Calculated properties

compound	space group	method	result
Li2CrVO4	I-4m2	r2SCAN+U	cell volume per atom 8.6 Å^3/atom
PdGeO4	P2_1/c	r2SCAN	net spin moment 0.00 μB/atom